Computed values

compound  symmetry  system  theory  remark  result
Al2In2AsSb3  P3m1  -  r²SCAN  -  unit-cell edge length a 4.411 Å; c-axis lattice parameter 14.52 Å
Bi2Pb2KCs  Cm  arsenic-on-bismuth substitution, substituted fraction x = 1/12  GGA-PBEsol  doubtful: this method may have relaxed the cell to another structure than the given one  ΔE_sub 0.26 eV
RhHfGe  P-62m  (10-10) facet, 5.7 Å slab  GGA-PBEsol  -  N(E) within ~0.2 eV of EF 0.714 states/eV per atom
In2Cu3PdZr2  P-4m2  zinc-on-indium substitution, substituted fraction x = 1/8  GGA-PBEsol  -  ΔE_sub 0.20 eV
NiBaO2  Cmcm  (100) facet, 8.4 Å slab  r²SCAN  -  electron affinity 3.21 eV
Fe3LaBa2O9  P-3m1  neutral oxygen monovacancy (site 2 of 2), 45 atoms per supercell, pure elements as reference  r²SCAN  -  E_form 2.13 eV
FeRu2Ta  Fm-3m  (110) facet, 4.3 Å slab  vdW-DF2  -  specific surface energy 1.92 J/m2
C14 TaCo2  P63/mmc  -  GGA-PBEsol  doubtful: the cells may be in different spin or electronic states, so their differences needn't come from the stated change  spin polarization around the Fermi energy -11.36 %
Ti5HfTe18  P1  -  rVV10  -  N(E) within ~0.4 eV of EF 0.407 states/eV per atom; energy of mixing ΔE_mix (reference states: HfTe3 and TiTe3, both in space group P21/m) 2.461 meV per atom
α-FeSi2  -  gallium-on-silicon substitution, substituted fraction x = 1/16  GGA-PBEsol  -  unit-cell edge length a 2.681 Å; c-axis lattice parameter 5.138 Å; ⟨dNN⟩ (dopant site, 5-fold coordination) 2.438 Å; relative change in mean atomic volume 1.014 %
BaGeAsP  I212121  -  SOGGA11  -  volume per atom 26.9 A^3/atom
TiZrHfTe4Se2  Cm  -  DFT-LDA  doubtful: it includes the strain energy of another functional's geometry  formation enthalpy -0.97 eV per atom
Heusler AlRu2Nb  -  -  r²SCAN+SOC  -  N(E) within ~0.4 eV of EF 0.080 states/eV per atom
Ti7ZrC4  Pm  neutral carbon monovacancy (site 1 of 3), calculated in a cell of 36 atoms  r²SCAN  -  N(E) within ~0.4 eV of EF 0.684 states/eV per atom
CoIr5Mg2B2  P4/mbm  neutral hydrogen interstitial, calculated in a cell of 40 atoms  GGA-PBEsol  -  N(E) within ~0.4 eV of EF 0.536 states/eV per atom; spin polarization around the Fermi energy -28.83 %; total spin magnetic moment of the cell 9.674 Bohr magnetons; highest spin moment of any atom 1.853 Bohr magnetons
Bi2SSeCl2  P3m1  antimony-on-bismuth substitution (next to 3 Cl and 3 Se), substituted fraction x = 1/8  r²SCAN+D4  doubtful: it includes the strain energy of another functional's geometry  ΔE_sub 0.51 eV
Zr2TiVC4  R3m  -  GGA-PBEsol  -  lowest ω_opt(Γ) (< 0 if imaginary) 140.4 cm⁻¹
Al3RhNb2  P63/mmc  (10-10) facet, 13.5 Å slab  HSE12  -  electron work function 3.89 eV
Pd6ScMg  P4/mmm  neutral magnesium monovacancy, 32 atoms per supercell, pure elements as reference  MACE-MPA-0 (machine-learned potential)  -  E_form 3.11 eV
Sn2Pb2SeTe3  R-3m  -  GGA-PBEsol  -  bulk modulus B0 48 GPa
ZnCd3S3Se  Cm  -  HSE  -  theoretical Eg^dir 1.951 eV
Rh2SrP2  I4/mmm  neutral antisite phosphorus on the rhodium sublattice, calculated in a cell of 25 atoms  r²SCAN-L  -  N(E) within ~0.4 eV of EF 0.493 states/eV per atom
SnTiHf  P63/mmc  -  PBEsol+DMFT  -  theoretical bandgap energy 0.00 eV
Fe3C  P6322  -  PBEsol+DMFT  -  long-time d-shell moment in the paramagnet (maximum over sites) 1.299 Bohr magnetons; maximum equal-time d-shell moment 2.137 Bohr magnetons